DFT results

Task: estimate the DFT-r2SCAN result for InZr<sub>2</sub>SiN<sub>5</sub> (C2/c).
Answer: total magnetic moment per atom 0.00 μ_B/atom